Task: estimate the r2SCAN with a full core hole result for an O atom (neighbours Ga at 1.84 Å (which has 4 O), Ga at 1.87 Å (4 O), In at 2.18 Å (6 O)) in amorphous InGaZnO4 of low density (5.53 g/cm³) (defect-free, quenched sample 4, 1 eV broadening, energy scale calibrated to ZnO's measured peak) (remark: such values missed their lab check; a learned potential made the glass).
Answer: rising-edge energy at 0.25 Mb in the O K-edge absorption spectrum 532.56 eV, O K-edge XAS intensity-weighted average energy (IWAE, 528–548 eV) 538.58 eV, location of the 1st of 3 maxima in the O K-edge absorption cross-section 534.2 eV, photon energy of O K-edge absorption peak 2 of 3 536.8 eV and O K-edge XAS peak energy E_peak (3rd of 3) 545.7 eV